First-principles data

## KTh₂Se₆ (Immm, No. 71)
r2SCAN+rVV10 results
E_form: -1.69 eV per atom